{"compound": "MnV3Sb2(PO4)6", "space_group": "P1", "method": "r2SCAN+U", "calculated Eg (direct) [eV]": 0.48, "calculated band-gap energy (incl. SOC) [eV]": 0.45}
{"compound": "lithium neptunium hafnium sulfide LiNpHfS4", "space_group": "Imma", "method": "DFT-HSE06", "calculated Eg (direct) [eV]": 0.60}
{"compound": "barium aluminum protactinium oxide Ba2AlPaO6", "space_group": "Fm-3m", "method": "DFT-HSE06", "calculated Eg (direct) [eV]": 5.15, "calculated band-gap energy (incl. SOC) [eV]": 4.97, "calculated direct band gap with SOC [eV]": 5.00}
{"compound": "CsGdW2O8", "space_group": "P-3m1", "method": "DFT-HSE06", "calculated Eg (direct) [eV]": 6.21, "calculated band-gap energy (incl. SOC) [eV]": 6.02}
{"compound": "SrAg(SeO3)2", "space_group": "C2/c", "method": "DFT-HSE06", "calculated Eg (direct) [eV]": 2.28}
{"compound": "CaScF5", "space_group": "Immm", "method": "DFT-HSE06", "calculated Eg (direct) [eV]": 9.06, "calculated band-gap energy (incl. SOC) [eV]": 9.06}
{"compound": "Na2MnGe2S6", "space_group": "Cc", "method": "DFT-HSE06", "calculated Eg (direct) [eV]": 3.20}
{"compound": "Ba2AlSbTe5", "space_group": "Cmc21", "method": "DFT-HSE06", "calculated Eg (direct) [eV]": 1.91, "calculated band-gap energy (incl. SOC) [eV]": 1.37, "calculated direct band gap with SOC [eV]": 1.67}
{"compound": "ZnMoF6", "space_group": "C2/m", "method": "DFT-HSE06", "calculated Eg (direct) [eV]": 2.30}
{"compound": "ordered BaHg0.5Zn0.5OSe", "space_group": "P3m1", "method": "DFT-HSE06", "calculated Eg (direct) [eV]": 1.87, "calculated band-gap energy (incl. SOC) [eV]": 1.74, "calculated direct band gap with SOC [eV]": 1.74}
{"compound": "LiNbO3-type FeScO3", "method": "r2SCAN+U", "calculated Eg (direct) [eV]": 3.03}
{"compound": "barium yttrium fluoride BaY2F8", "space_group": "I-42m", "method": "DFT-HSE06", "calculated Eg (direct) [eV]": 9.24, "calculated band-gap energy (incl. SOC) [eV]": 9.16}